{"formula": "orthorhombic BiTh2ON", "sg": "Cmme, orthorhombic", "case": "pair: N O", "xc": "PET-MAD, in a cluster expansion on structures that the potential relaxed and DFT didn't", "disordering temperature from a cluster expansion fitted to a machine-learning potential [K]": 219, "complete disordering temperature (MLIP-based cluster expansion) [K]": 227, "fraction of antisite defects at 1000 K (ML potential cluster expansion) [%]": 50, "ordering energy from an MLIP-based cluster expansion [meV atom⁻¹]": 9}